We ran r2SCAN+rVV10 on KAg₂IBr₈ [P-1, No. 2] and found that its V_zz(I) is -161 ×10²¹ V/m², its asymmetry parameter of the electric field gradient at I is 0.07, its size of the I NMR quadrupolar coupling C_Q is 2672 MHz and its highest-frequency I NQR line is 801 MHz.
We ran r2SCAN+U+rVV10 shifted to the HSE06 gap on MgCo₂Mn₄O₁₂ [C2, No. 5] and found that its E_onset (direct absorption, α = 1/μm) is 3.48 eV, its theoretical optical absorption onset relative to E_g is 0.24 eV, its E_onset (direct absorption, α = 10/μm) is 3.87 eV, its α_direct at λ = 589 nm is 0.00 per μm and its ideal solar cell efficiency for a 0.5 μm thick absorber with direct absorption only is 1.3 %.